Crystal  Space group  Functional  Cell volume per atom [Å3/atom]
PtSnTaS₆  Cm  r2SCAN+rVV10  21.0